First-principles data

| crystal | symmetry | theory | relative energy E<sub>rel</sub> (reference: R3m structure) [meV per atom] |
|---|---|---|---|
| zinc-blende ZnS | F-43m, No. 216 | PBEsol | -0.78 |